DFT results

## Al₃Cu₂Ti (No. 6), Ti_Al⁰ (site 1 of 3), 24-atom cell, μi = μi(pure element)
MS-B86bl results
remark: doubtful: it includes the strain energy of another functional's geometry
defect formation energy: 0.29 eV

## ordered IrIn₀.₅Ga₀.₅ (No. 123), Al_Ga, on 1 of 8 sublattice sites
r2SCAN results
lattice parameter along the a axis: 2.988 Å
unit-cell parameter c: 6.846 Å
average distance from the dopant site to its 8 nearest neighbors: 2.600 Å
atomic volume change ΔΩ/Ω0: -0.154 %